compound	case	method	remark	log10 of net reaction events per site per second at 150 °C, disregarding competing reactions	log10 of net reaction events per site per second at 250 °C, disregarding competing reactions	log10 of net reaction events per site per second at 350 °C, disregarding competing reactions
a-SiO₂ slab with 4.1 surface OH per nm²	reaction Ru(PhEt)(Et-chd) → Ru(PhEt)* + Et-chd (Ru(PhEt)(Et-chd) = (1-ethyl-1,4-cyclohexadiene)(ethylbenzene)ruthenium) at a full inhibitor layer of bis(dimethylamino)dimethylsilane (bound by SiMe2(NMe2)2 + H* → SiC4H12N* + C2H7N; 2.1 per nm²), lateral cell area 1.45 nm², under 10 Pa of gas	transition-state theory on optB88-vdW//r²SCAN+rVV10	not checked against measurements; a spectator ligand has slipped on or left its metal; from a constrained structure, not a true saddle; one patch of a glass that a learned potential made; other bonds change too; the slab has a lower form; the true top may be higher; with estimated vibrations	-23.4	-19.4	-16.6
amorphous Si₃N₄ surface with 4.3 NH₂ nm⁻² and 4.3 NH nm⁻²	reaction [C5H9O2]* + HfCl4 → Cl* + [C5H9O2]HfCl3 at a full inhibitor layer of pivalic acid (bound by tBuCOOH + NH2* → C5H9O2* + NH3; 3.4 per nm²), less one molecule per cell,, lateral cell area 1.16 nm², under 10 Pa of gas	transition-state theory on optB88-vdW//r²SCAN+rVV10	not checked against measurements; an unconfirmed saddle; its edge-sharing tetrahedra may be unusually reactive; one patch of a glass that a learned potential made; the slab has a lower form; with estimated vibrations	-9.0	-6.5	-5.7